Simulation summary

the gas-phase dissociative electron attachment e⁻ + InMe2I → InMeI + CH3⁻ was studied in ωB97M-V//ωB97X-D3(BJ) (remark: not checked against measurements), where its E_th (thermochemical, 0 K) equals 2.61 eV.
the loss of Br⁻ from ZnHBr on gas-phase electron attachment to leave neutral ZnH was studied in PBE0-D3(BJ)//ωB97X-D3(BJ) (remark: not checked against measurements), where its E_th (thermochemical, 0 K) equals 0.76 eV.
Within B2GP-PLYP-D3(BJ)//ωB97X-D3(BJ), the gas-phase dissociative ionization e⁻ + SeMe(vinyl) → SeMe + C2H3⁺ + 2 e⁻ (remark: not checked against measurements) is found to have an E_th (thermochemical, 0 K) of 11.68 eV.
the Br⁻ + TeBr3⁺ ion-pair channel of gas-phase TeBr4 under electron impact was studied in PBE0-D3(BJ)//ωB97X-D3(BJ) (remark: not checked against measurements), where its E_th (thermochemical, 0 K) equals 6.21 eV.
the gas-phase dissociative electron attachment e⁻ + 2-C4F6 → CF3CCCF2⁻ + F (parent molecule: hexafluoro-2-butyne) was studied in ωB97M-V//ωB97X-D3(BJ) (remark: not checked against measurements), where its E_th (thermochemical, 0 K) equals 2.66 eV.
the gas-phase ion-pair formation e⁻ + ZnEt(SMe) → ZnEt⁺ + SMe⁻ + e⁻ was studied in PBE0-D3(BJ)//ωB97X-D3(BJ) (remark: not checked against measurements), where its E_th (thermochemical, 0 K) equals 8.53 eV.
Within B2GP-PLYP-D3(BJ)//ωB97X-D3(BJ), the loss of Cl⁻ from CClBr2 on gas-phase electron attachment to leave neutral CBr2 (remark: not checked against measurements) is found to have an E_th (thermochemical, 0 K) of -0.53 eV.
Within ωB97M-V//ωB97X-D3(BJ), the gas-phase dissociative ionization e⁻ + Zr(allyl)Cl3 → ZrCl3 + allyl⁺ + 2 e⁻ (remark: not checked against measurements) is found to have an E_th (thermochemical, 0 K) of 10.74 eV.
the gas-phase ion-pair formation e⁻ + SnMe → Sn⁺ + CH3⁻ + e⁻ was studied in B2GP-PLYP-D3(BJ)//ωB97X-D3(BJ) (remark: not checked against measurements), where its E_th (thermochemical, 0 K) equals 9.32 eV.
Within r2SCAN-D4//ωB97X-D3(BJ), the gas-phase dissociative ionization e⁻ + SiF3(dmp) → SiF3⁺ + dmp + 2 e⁻ (dmp: 3-dimethylaminopropyl) (remark: not checked against measurements) is found to have an E_th (thermochemical, 0 K) of 13.32 eV.
Within PBE0-D3(BJ)//ωB97X-D3(BJ), the gas-phase dissociative ionization e⁻ + GeMe3Cl → GeMe3⁺ + Cl + 2 e⁻ (remark: not checked against measurements) is found to have an E_th (thermochemical, 0 K) of 10.71 eV.
Within PBE0-D3(BJ)//ωB97X-D3(BJ), the F⁻ + YO⁺ ion-pair channel of gas-phase YOF under electron impact (remark: not checked against measurements) is found to have an E_th (thermochemical, 0 K) of 8.69 eV.